Calculated properties

r2SCAN+rVV10 gives an O atom (bonded to Ru, and to Si of the surface; one of 2 alike) of intact adsorbed RuO4 on chlorine-passivated Si(100)-2×1 surface with a single Cl on every dimer atom (coverage = 0.85/nm2) (remark: at best metastable, as a reacted form is lower; a bond of the surface opens) a bonded O–Ru distance of 1.91 Å, an O–Si bond length to the surface of 1.70 Å and a height z (z = 0 at the top heavy atom of the adsorbate-free surface) of -0.2 Å.